Calculated properties

Q: What does DFT-r2SCAN give for Mg8Al (space group #139)?
A: The cell volume per atom is 21.8 Å^3/atom.

Task: estimate the DFT-r2SCAN result for Y5Si2Te (space group #140).
Answer: cell volume per atom 25.8 Å^3/atom

Q: What does DFT-r2SCAN give for BaLa2F8 (space group #12)?
A: The cell volume per atom is 16.0 Å^3/atom.

Task: estimate the r2SCAN+U result for FeIrO5 (space group #2).
Answer: cell volume per atom 11.3 Å^3/atom

Q: What does r2SCAN+rVV10 give for TlLa4Cl5 (space group #12)?
A: The cell volume per atom is 30.6 Å^3/atom.

Q: What does DFT-r2SCAN give for Sc3Ag2Al (space group #123)?
A: The cell volume per atom is 19.8 Å^3/atom.

Q: What does DFT-r2SCAN give for La4RuSb (space group #11)?
A: The cell volume per atom is 32.1 Å^3/atom.

Task: estimate the DFT-r2SCAN result for LiCuZrSeS2 (space group Cmcm).
Answer: cell volume per atom 19.2 Å^3/atom